At the r2SCAN level, Zr4NiGa3 (Pmm2, #25) shows a unscreened plasma energy of free electrons of 2.92 eV, a least unscreened plasma energy over polarisations of 2.05 eV, a lowest plasmon of 15.80 eV, a sunlight absorbed by an opaque piece of 45 %, a daylight through a 10 nm film of 33 % and a width of hyperbolic range of 0.00 eV.

At the r2SCAN level, BaIrGe (P2_13, #198) shows a unscreened plasma energy of free electrons of 2.87 eV, a lowest plasmon of 11.62 eV, a sunlight absorbed by an opaque piece of 54 %, a daylight through a 10 nm film of 27 % and a mean interband ε2 from 800 to 2500 nm of 15.

According to r2SCAN, La2PtZn7 (P-4m2, #115) has a unscreened plasma energy of free electrons of 4.29 eV, a least unscreened plasma energy over polarisations of 3.30 eV, a lowest plasmon of 12.54 eV, a plasmonic quality −ε1/ε2 at 633 nm of 0.67, a sunlight absorbed by an opaque piece of 33 % and a daylight through a 10 nm film of 29 %.

According to r2SCAN, Pd4Au3 (C2/m, #12) has a unscreened plasma energy of free electrons of 5.18 eV, a least unscreened plasma energy over polarisations of 4.51 eV, a plasmonic quality −ε1/ε2 at 633 nm of 0.47, a sunlight absorbed by an opaque piece of 34 %, a daylight through a 10 nm film of 26 % and a width of hyperbolic range of 0.00 eV.